Calculated properties

PtNb$_{2}$ [I4/mcm]
functional: PBEsol
resistivity at 300 K: 59.1 μΩ cm

ordered Cd$_{2}$PdGa$_{0.5}$Al$_{0.5}$ [P$\bar{6}$m2], with the lattice vectors of Mg$_{4}$Pd$_{2}$GaAl
functional: r2SCAN
resistivity at 300 K: 8.0 μΩ cm

Y$_{4}$PNS$_{2}$ [P2/m]
functional: r2SCAN
resistivity at 300 K: 30.7 μΩ cm

Mo$_{5}$Ta [P$\bar{3}$m1]
functional: r2SCAN
resistivity at 300 K: 5.0 μΩ cm

LaCuIrP2 [I-4m2]
functional: PBEsol
resistivity at 300 K: 74.7 μΩ cm

PtAgMo [I4mm]
functional: r2SCAN
resistivity at 300 K: 22.6 μΩ cm

Sr3ZnAl3Si2 [P-62m]
functional: r2SCAN
resistivity at 300 K: 105.0 μΩ cm

Rh$_{3}$Ca$_{2}$Sb [R$\bar{3}$m], with the lattice vectors of Ca$_{2}$Rh$_{3}$As
functional: PBEsol
resistivity at 300 K: 31.4 μΩ cm

Pt$_{3}$Hf [Pm$\bar{3}$m], with the lattice vectors of TiPt$_{3}$
functional: PBEsol
resistivity at 300 K: 5.6 μΩ cm

ordered Mo$_{0.625}$W$_{0.375}$ [Cmmm]
functional: PBEsol
resistivity at 300 K: 5.9 μΩ cm

Zn$_{3}$Au$_{2}$Y [P6/mmm]
functional: r2SCAN
resistivity at 300 K: 32.5 μΩ cm

ZnNiRuZr [F$\bar{4}$3m]
functional: r2SCAN
remark: doubtful: two programs disagree under PBEsol
resistivity at 300 K: 20.0 μΩ cm

Hf4SiC2As [P-6m2], on the lattice of Ti4SiC2As
functional: PBEsol
resistivity at 300 K: 19.4 μΩ cm

Ti2MoB6 [P6/mmm]
functional: PBEsol
resistivity at 300 K: 11.6 μΩ cm

CuTiZr$_{4}$ [P4/mmm]
functional: PBEsol
remark: doubtful
resistivity at 300 K: 120.1 μΩ cm

ZnMoNb$_{6}$ [I4/mmm]
functional: r2SCAN
resistivity at 300 K: 54.7 μΩ cm

Al$_{4}$IrSrSi$_{2}$ [P4/mmm]
functional: PBEsol
resistivity at 300 K: 27.7 μΩ cm

Ag$_{5}$Sc [P$\bar{6}$2m]
functional: PBEsol
resistivity at 300 K: 15.1 μΩ cm

InCu$_{5}$ [R32]
functional: PBEsol
resistivity at 300 K: 4.3 μΩ cm

Ga$_{2}$Ni$_{4}$ZrY [P$\bar{6}$m2]
functional: r2SCAN
resistivity at 300 K: 25.9 μΩ cm

D019 Zr$_{3}$Al
functional: PBEsol
resistivity at 300 K: 54.6 μΩ cm
observed: Zr3Al (Pm-3m): resistivity = 93 μΩ cm (293 K)

Zr3Ti3C4 [C2], on the lattice of Zr3Mo3C4
functional: r2SCAN
resistivity at 300 K: 83.6 μΩ cm

MgLa$_{2}$Ca [P4/mmm]
functional: PBEsol
resistivity at 300 K: 66.1 μΩ cm

GaHf$_{4}$P [I422]
functional: PBEsol
resistivity at 300 K: 26.8 μΩ cm